When TiNH in F4̄3m, no. 216 (in the ZrNH lattice) is calculated with SevenNet-0 (machine-learned potential) (remark: without LO-TO splitting), the highest optical phonon frequency at Γ is 602 cm-1. We ran DFT-PBEsol on LaCu₂BiO₂Se₂ in P4mm, no. 99 (under biaxial strain of +1.5% in the (100) plane, other dimensions fixed) and found that its energy relative to the unstrained structure is 4.462 meV/atom and its ⟨σ∥⟩ (tension positive) is 2.680 GPa. We ran HSE03 on ordered In₀.₈Al₀.₂Sb₀.₄P₀.₆ in Cm, no. 8 and found that its directionally averaged hole effective mass (harmonic mean) is 0.152 mₑ and its ΔH_mix relative to In₄AlSb₅ (Imm2) and In₄AlP₅ (Imm2) is 35.67 meV/atom. When HfSn₅Se₁₂ in C2, no. 5 is calculated with AM05, the electron effective mass is 0.57 mₑ. We ran EAM (force field) on delta-Ni₂Al₃ and found that its average volume per atom is 15.7 Å³/atom. We ran LAK on ordered Hf₀.₂₅Ti₀.₇₅C in Cmmm, no. 65 (in the NbTi₃C₄ lattice) and found that its calculated band gap is 0.00 eV. When PtSe₆Br₂ in P1̄, no. 2 is calculated with rVV10, the average volume per atom is 27.4 Å³/atom. When ZrPt₂SSe₅ in P3m1, no. 156 is calculated with optB88-vdW, the electronic density of states near the Fermi level (within about 0.2 eV) is 0.116 states/eV per atom.